Calculated properties

Q: What does DFT (PBEsol) give for L12 Pd3Mn [Pm-3m]?
A: The net spin moment is 1.09 μB per atom.

Q: What does DFT (PBE) give for the Ga-Sn compound GaSn3 [Fm-3m, #225] (under an applied pressure of 1.5 GPa)?
A: The mean atomic volume is 25.4 Å³/atom.